{"compound": "Cs2PoCl2Br4", "space_group": "I4/mmm", "system": "(1 0 1)-oriented surface, film thickness 6.3 Å", "method": "HSE06", "computed band gap [eV]": 3.80}
{"compound": "Fe-Co-Pd compound FeCo2Pd2", "space_group": "Cm", "method": "r²SCAN", "computed band gap [eV]": 0.00}